| crystal | space group | system | theory | result |
|---|---|---|---|---|
| monoclinic NiCu2Sn4(010) slab | #12 | 6.2 Å film | MACE-MPA-0 (machine-learned potential) | surface energy per unit area 0.72 J/m2 |
| trigonal In3AlGa2As3Sb3 | #157 | - | LAK | cell volume per atom 30.4 Å³/atom |